Simulation summary

WCr7 [R-3m], neutral Cr vacancy (next to 7 Cr and 1 W), 32-atom cell by GGA-PBEsol → mean density of states in a window of roughly ±0.4 eV centred on E_F 0.804 states/eV per atom
Nb2CuCS2 [P3m1], neutral Cu-on-Nb antisite (3-fold site), 24-atom cell by r2SCAN+SOC → mean density of states in a window of roughly ±0.4 eV centred on E_F 0.311 states/eV per atom